DFT results

## LaFe2Al (Pmma, #51)
r2SCAN meta-GGA results
mean Bader basin volume (La): 23.5 Å³
mean Bader basin volume (Fe): 16.2 Å³
mean Bader basin volume (Al): 20.8 Å³